## Rb2GeClIBr2 (space group Immm)
PBEsol+D3(BJ) results
E_form: -1.48 eV/atom

## rhombohedral Ga3AlN3P (space group R3m, #160)
r2SCAN results
E_form: -0.58 eV/atom

## trigonal Bi2S3 (space group P31c, #159)
PBEsol results
E_form: -0.30 eV/atom
experiment: Bi2S3 (bismuthinite, Pnma): formation enthalpy -141.8 kJ/mol (298 K)

## Sr2BiF2 (space group I4/mmm)
HSE06 results
remark: doubtful: it includes the strain energy of another functional's geometry
E_form: -2.82 eV/atom

## monoclinic Ti3PdNi3P4 (space group Pm, #6)
PBEsol results
E_form: -1.00 eV/atom

## monoclinic SnPtS3Se (space group Cm, #8)
rVV10 results
E_form: -0.45 eV/atom

## rhombohedral Hf3N4 (space group R-3m, #166)
SevenNet-0 (machine-learned potential) results
E_form: -1.65 eV/atom

## rhombohedral RbLi2InCl6 (space group R-3, #148)
HSE06 results
E_form: -1.73 eV/atom

## monoclinic Mg2PdAu3Zn10 (space group Cm, #8)
BEEF-vdW results
remark: doubtful: it includes the strain energy of another functional's geometry
E_form: -0.19 eV/atom

## CaMg2InO (space group P4/mmm)
SevenNet-0 (machine-learned potential) results
E_form: -1.05 eV/atom

## In2MnHfTiS6 (space group C2)
mBEEF results
remark: doubtful: it includes the strain energy of another functional's geometry
E_form: -1.08 eV/atom

## trigonal In2GaP2As (space group P-3m1, #164)
AM05 results
remark: doubtful: it includes the strain energy of another functional's geometry
E_form: -0.02 eV/atom

## trigonal TaNb2VC2 (space group P3m1, #156)
HSE06 results
remark: doubtful: it includes the strain energy of another functional's geometry
E_form: -0.65 eV/atom

## orthorhombic RbMgAuTe2 (space group Cmme, #67)
MACE-MPA-0 (machine-learned potential) results
E_form: -0.78 eV/atom

## rhombohedral Co2Ni2Cu3 (space group R3m, #160)
PBEsol results
E_form: 0.04 eV/atom

## orthorhombic PbSnS2 (space group Pmmn, #59)
HSE06 results
remark: doubtful: it includes the strain energy of another functional's geometry
E_form: -0.43 eV/atom

## cubic Sr6HfO8 (space group Fm-3m, #225)
LDA results
remark: doubtful: it includes the strain energy of another functional's geometry
E_form: -3.30 eV/atom

## Ti3TaIn2C2 (space group P3m1)
HSE06 results
remark: doubtful: it includes the strain energy of another functional's geometry
E_form: -0.77 eV/atom

## tetragonal NiAu4Zn3 (space group P4/mmm, #123)
SOGGA results
remark: doubtful: it includes the strain energy of another functional's geometry
E_form: -0.15 eV/atom

## LaB7C (space group P-6m2)
PBEsol results
E_form: 0.45 eV/atom

## TaSnS4 (space group P21/m)
rVV10 results
E_form: -0.80 eV/atom

## orthorhombic WPd7Pt (space group Imm2, #44)
PBEsol results
E_form: -0.16 eV/atom

## monoclinic Sc6BiSb2Se3 (space group C2/m, #12)
r2SCAN+D3(BJ)+SOC results
E_form: -1.45 eV/atom

## rhombohedral In2Al5P2As5 (space group R3m, #160)
r2SCAN results
E_form: -0.56 eV/atom

## monoclinic Pd2TeSe2S (space group P21, #4)
MS-PBEl results
remark: doubtful: it includes the strain energy of another functional's geometry
E_form: -0.20 eV/atom

## ZrTi3Pd12 (space group P-3m1)
rev-vdW-DF2 results
remark: doubtful: it includes the strain energy of another functional's geometry
E_form: -0.70 eV/atom

## monoclinic BaBiSbO4 (space group C2/m, #12)
r2SCAN+D3(BJ) results
E_form: -1.98 eV/atom

## tetragonal ScZrTaO6 (space group P42nm, #102)
PBEsol results
E_form: -3.31 eV/atom

## monoclinic Sr5N2S2 (space group C2/m, #12)
LDA results
remark: doubtful: it includes the strain energy of another functional's geometry
E_form: -1.43 eV/atom

## monoclinic Ba2CN2I2 (space group C2/m, #12)
HSE06 results
E_form: -1.39 eV/atom

## orthorhombic SrGa2Te4 (space group Cccm, #66)
MACE-MPA-0 (machine-learned potential) results
E_form: -0.79 eV/atom

## WP2 (space group C2/m)
SCAN+rVV10 results
remark: doubtful: it includes the strain energy of another functional's geometry
E_form: -0.34 eV/atom